With r²SCAN+rVV10, we obtain for C15H10BF2N3O2 (space group #2) an electron effective mass me* at 19° to [110] of 2.1 m_0, an electron effective mass me* at 17° to [1−11] of 6.2 m_0 and an electron effective mass me* at 10° to [10−1] of 16 m_0.